r2SCAN+D4 predicts that the In3NP2(11-20) surface [P3m1, trigonal] (film thickness 3.9 Å) has an ionisation energy of 5.66 eV.
LDA predicts that a (10-10)-oriented surface of Al5InN6 (aluminum indium nitride) [P31m, trigonal] (film thickness 14.4 Å) has an ionisation energy of 6.28 eV.